LiBeSb (F-43m) by r2SCAN → theoretical density 4.50 g cm⁻³, formation energy with respect to competing phases -8 meV atom⁻¹, cohesive energy 2.98 eV atom⁻¹
NbSb2 (C2/m) by r2SCAN → theoretical density 8.12 g cm⁻³, formation energy with respect to competing phases -97 meV atom⁻¹, cohesive energy 4.14 eV atom⁻¹, DOS at the Fermi level 0.12 per eV per atom [measured: density = 8.22 g/cm³ (monoclinic)]